Computed values

Compound & System & Method & Remark & Energy relative to the perovskite phase [meV per formula unit] \\
\hline
ilmenite-type PrScO3 & stress-free & LDA & not checked against measurements; the ilmenite-type cell's phonons weren't tested & 712.4 \\